Calculated properties

Sc2MgTi [P4/mmm], (101) surface, ending in half a plane of Ti over Sc / r²SCAN / workfunction 3.45 eV